First-principles data

Within r2SCAN+D3(BJ), a sheet of 3R-MoSSe (space group R3m) (1 layer) (remark: doubtful) is found to have an electron affinity (EA) of 3.8 eV.

Within PBE0@PBE, the (11-20) facet of rhombohedral NaSbTe2 (space group R-3m) (4.4 Å slab) is found to have an electron affinity (EA) of 2.5 eV.

The (001) facet of monoclinic MnMoO4 (space group P2/c) (4.7 Å slab) was studied in GGA-PBE (remark: not the ground state), where its electron affinity (EA) equals 5.0 eV.

The (11-20) facet of trigonal ordered In0.5Al0.5Sb (space group P3m1) (8.9 Å slab) was studied in HSE06@PBE, where its electron affinity (EA) equals 3.7 eV.

Within PBE+D3(BJ), the (0001) facet of phenacite-type Ge3N4 (4.7 Å slab) is found to have an electron affinity (EA) of 5.9 eV.

The (11-20) facet of trigonal ordered AlP0.5As0.5 (space group P3m1) (9.9 Å slab) was studied in HSE, where its electron affinity (EA) equals 3.7 eV.

The (100) surface of Si3GeSn2 (space group Imm2) (8.2 Å film, hydrogen-capped) was studied in PW91, where its electron affinity (EA) equals 3.5 eV.

A film, in (10-10) orientation, of MgTe (approximately 12 Å thick, with Se on the outermost Te sites) was studied in HSE06@PBE, where its electron affinity (EA) equals 3.2 eV.

Within PBE+D3(BJ), an isolated sheet of monoclinic S3Sb2 (space group C2/m) (layer number N = 1) is found to have an electron affinity (EA) of 4.7 eV.

The (110) surface of AlN (space group F-43m) (9.3 Å film) was studied in PBEsol+D3, where its electron affinity (EA) equals 3.1 eV. Experimentally, AlN (wurtzite, P63mc) has an electron affinity of 1.9 eV (298 K).

The (100) facet of tetragonal ordered Sn0.5Ge0.5O2 (space group P-421m) (6.9 Å slab) was studied in optB88-vdW, where its electron affinity (EA) equals 6.5 eV.

Within GGA-PBEsol, a (110) film of InSb (about 9 Å thick, with As for the outermost Sb) is found to have an electron affinity (EA) of 4.1 eV.

Within PBEsol+D3(BJ), a (11-20) film of CsMgCl3 (about 7 Å thick (on the ordered crystal's own axes), with H for the outermost Cl) is found to have an electron affinity (EA) of 1.2 eV.

Within r²SCAN, the (001) facet of scheelite-type LuO4V (space group I41/a) (8.2 Å slab) is found to have an electron affinity (EA) of 4.8 eV.

Within LDA, the (10-10) facet of trigonal ordered CsMg0.5Cd0.5Br3 (space group P-3m1) (6.6 Å slab) is found to have an electron affinity (EA) of 2.6 eV.

Within PBE+rVV10L, the (110) facet of cubic InN (8.9 Å slab) is found to have an electron affinity (EA) of 4.8 eV. In experiments on InN (P63mc), the electron affinity is 5.8 eV (approximate).